DFT results

compound; space group; functional; result
Tl2Ca(CO3)2; R-3m; r²SCAN+rVV10; "effective hole mass parallel to the ab plane 2.3 m₀; effective hole mass along the crystallographic c axis 28 m₀"
cubic Ni3CuC; No. 221; r²SCAN; atomic volume 10 Å³ per atom
PmOI; P4/nmm; r²SCAN+rVV10; "electric field gradient (EFG) Vzz at oxygen nuclei 0.58 ×10²¹ V/m²; O quadrupolar asymmetry parameter ηQ 0.00; magnitude of the O quadrupole coupling constant 0.360 MHz; highest NQR transition frequency for O 0.108 MHz; electric field gradient (EFG) Vzz at iodine nuclei -5.50 ×10²¹ V/m²; I quadrupolar asymmetry parameter ηQ 0.00"
trigonal Ba3La2Ti2Nb2O15; No. 164; r²SCAN; "E_hull 28 meV/atom; cohesive energy per atom 6.66 eV per atom; crystallographic density Dx 6.24 g/cm³"
orthorhombic BaCaGa4; No. 44; r²SCAN; "R(450 nm) 63 %; R(550 nm) 60 %; R(633 nm) 57 %; R(650 nm) 57 %"
monoclinic Ba2MoF8; No. 12; r²SCAN+U; mean local plus induced spin moment per Mo atom 2 μ_B
rhombohedral La3Ag2Ga7; No. 166; r²SCAN; "Bader partial charge averaged over La sites 1.28 e; Bader partial charge averaged over Ag sites -0.53 e; Bader partial charge averaged over Ga sites -0.40 e"
Fr2Zn2S3; C2/m; r²SCAN+rVV10 shifted to the HSE06 gap; "refractive index at 589 nm normal to the ab plane 2.22; RI at 589 nm (along b) 2.27; real part of the refractive index for E ∥ a at 589 nm 2.30"
triclinic bismuth diselenide; No. 1; HSE; "calculated lowest direct bandgap 1.61 eV; bandgap calculated with spin–orbit coupling (SOC) 0.68 eV; calculated direct band gap with SOC 0.96 eV"
cubic YScRu2; No. 225; r²SCAN; formation energy per atom -0.4 eV per atom
orthorhombic TiFe6Ga; No. 65; r²SCAN; "ρλ figure of merit along the worst transport axis 18.5 ×10⁻¹⁶ Ω m²; degree of spin polarization of the current 48 %"
tetragonal MgRh4Zn8; No. 139; r²SCAN; Fermi-level density of states 0.29 per eV per atom